Simulation summary

HSE06 gives In₂Al₂GaAs₄Sb in Imm2, #44 a mean nearest-neighbour (NN) distance of aluminum for a coordination number of 4 of 2.525 Å.
PBEsol gives In₆AlGa₃P₁₀ in Pm, #6 a mean nearest-neighbour (NN) distance of aluminum for a coordination number of 4 of 2.413 Å and a mean nearest-neighbour (NN) distance of gallium for a coordination number of 4 of 2.413 Å.
HSE06+D3 predicts that In₂Al₄Te₅Se in Cm, #8 has a mean nearest-neighbour (NN) distance of aluminum for a coordination number of 4 of 2.636 Å.